Computed values

At the DFT (r2SCAN) level, Au impurity at the bcc-Mo Σ11(332)[11̄0] STGB (substituting for Mo 0.7 Å from the boundary plane, one solute atom per 0.93 nm²) (remark: this method missed its lab check) shows a segregation energy ΔE_seg from a bulk Mo substitutional site (negative if bound) of -1.42 eV.